Simulation summary

ωB97X-D3(BJ) run on gaseous Co(CO)2(NO)(PMe3), name: dicarbonyl(nitrosyl)(trimethylphosphine)cobalt finished: θ(C–Co–P) = 99 deg, θ(N–Co–P) = 110 deg